Calculated properties

According to PET-OMat-S (machine-learned potential), K2NaTlI4 in P2/m has a Voigt–Reuss–Hill shear modulus of 5.98 GPa, an isotropic Young's modulus in the Voigt–Reuss–Hill (VRH) scheme of 15.51 GPa, a Voigt-Reuss-Hill Poisson ratio ν_VRH of 0.298, an aggregate compressional wave velocity VP of 2.310 km/s, a polycrystalline transverse sound velocity of 1.240 km/s and a θD from the mean sound velocity of 117.3 K. At the rigid-ion Morse (force field) level, cuprous oxide in Pn-3m (+1.5% shear strain between [110] and [001]) shows a minimum optical phonon frequency ω_min at the Γ point (imaginary modes negative) of -35.31 cm⁻¹. At the BEEF-vdW level, YScAg2Ge2 in P3m1 shows a formation energy from the elements of -0.50 eV/atom. According to WC, AlGaV2O8 in Cm has an average volume per atom of 11.1 Å^3/atom. At the r2SCAN+SOC level, Mn2FePd in Pmm2 (at 4 GPa) (remark: doubtful: the cells may be in different spin or electronic states, so their differences needn't come from the stated change) shows an electronic density of states near the Fermi level (within about 0.2 eV) of 0.610 states/eV per atom. At the PBEsol+SOC level, MnFe5Al3 in Fmm2 (remark: doubtful) shows a net magnetization of 0.16 Bohr magnetons per atom. According to r2SCAN, Y4SbS3 in I4/mmm (remark: doubtful: the average over energy may be far from the value at the Fermi level itself, and can even change the other way) has an electronic density of states near the Fermi level (within about 0.2 eV) of 0.429 states/eV per atom. At the r2SCAN level, GaAl3N3P in Amm2 shows a formation energy from the elements of -0.97 eV/atom. At the r2SCAN level, RuGa2 in Fddd (at 1.5 GPa) (remark: without LO-TO splitting) shows a highest phonon wavenumber at q = 0 (without LO–TO splitting) of 297 cm⁻¹. According to PBEsol, W2AlSb3 in P-4m2 (remark: without LO-TO splitting) has a highest phonon wavenumber at q = 0 (without LO–TO splitting) of 355 cm⁻¹. At the PBEsol level, CaYPS in R3m shows a K0 of 71 GPa. According to r2SCAN, Al2CF2 in P-3m1 has a minimum optical phonon frequency ω_min at the Γ point (imaginary modes negative) of 97.82 cm⁻¹, a relative permittivity εr (electronic contribution, averaged over directions) of 3.363 and a static refractive index n(0) averaged over directions of 1.834.